* GaMn8Ti3 (Cm, monoclinic): r²SCAN ΔE_f -0.10 eV atom⁻¹
* MgPd6Pt (Fm-3m, cubic): r²SCAN ΔE_f -0.29 eV atom⁻¹